DFT results

1. Al(CH2CHCH2)Cl2* dissociation to AlCl2* + CH2CHCH2* on Ni2Al3(10-11)-Al: RPBE//rev-vdW-DF2 (remark: this method puts whole depositions too far uphill) ΔE_rxn (species adsorbed separately) -0.48 eV
2. reactant complex of the gas-phase abstraction Ir(Me-amd)(CO)2 + OH → Ir(CH3NC(CH3)NCH2)(CO)2 + H2O, doublet; Me-amd: N,N'-dimethylacetamidinate: PBE0-D3(BJ)//ωB97X-D3(BJ) (remark: not checked against measurements) H − H(separated reactants) at 298 K -116.2 kJ/mol